DFT results

AlN(000-1)–TaCo2Ga interface by r2SCAN with HSE06 band edges (remark: this method failed its lab check) → electron barrier 2.57 eV, hole barrier 3.04 eV
TaTe4(100) (P4/mcc) on MoS2(0001) (R3m) by r2SCAN+rVV10 (remark: this method failed a lab check: work of separation) → work of separation 0.26 J/m²
SrMg2N2(0001) (P-3m1) deposited on Ge2Sb2Te5(0001) (P-3m1) by r2SCAN+rVV10 with HSE06 band edges → valence offset (film less substrate) -0.21 eV, conduction offset (film less substrate) 2.40 eV
F-terminated diamond(110)–Pt interface by DFT-r2SCAN → interface energy -2.84 J/m²
BP(110)–K interface by DFT-r2SCAN → interface energy 0.94 J/m²
GeS(100) (Pnma) deposited on GeSb2Te4(0001) (R-3m) by r2SCAN+rVV10 with HSE06 band edges → valence offset (film less substrate) -0.45 eV
interface between AlCu and a-SiO2 by r2SCAN with HSE06 band edges (remark: a learned potential made the glass; doubtful) → hole barrier 5.115 eV
interface between crystalline CdW and a-HfO2 by DFT-r2SCAN (remark: a learned potential made the glass) → work function of the parted electrode 4.034 eV, unrelaxed work of separation 1.703 J/m²
GaAs0.9375P0.0625/GaAs0.3125P0.6875 on GaAs0.5P0.5(001) by HSE06 with spin–orbit coupling → electron barrier from the first layer into the second 0.137 eV, hole barrier from the first layer into the second 0.352 eV, calculated first layer's gap 1.472 eV, calculated second layer's gap 1.961 eV
interfacial H interstitial, TiSi(010) on Si(110), 1.59×10¹⁴/cm² by DFT-HSE06 (remark: an idealized interface; the same calculation in r2SCAN failed its lab check) → electron barrier 0.50 eV, hole barrier 0.65 eV
Sn in place of Ge or Si at the interface of Ge on Si(110), 1.59×10¹⁴ per cm² by DFT-r2SCAN → segregation energy (from the interior of Si) 0.00 eV, segregation energy (from the interior of Ge) -0.02 eV, partition energy (inside Ge less inside Si) 0.02 eV, shift of the band offsets (Ge less Si) -0.01 eV
Pnnm PtGe2(110) on F-43m LiAlSi(110) by r2SCAN+rVV10 (remark: this method failed a lab check: work of separation) → work of separation 1.26 J/m²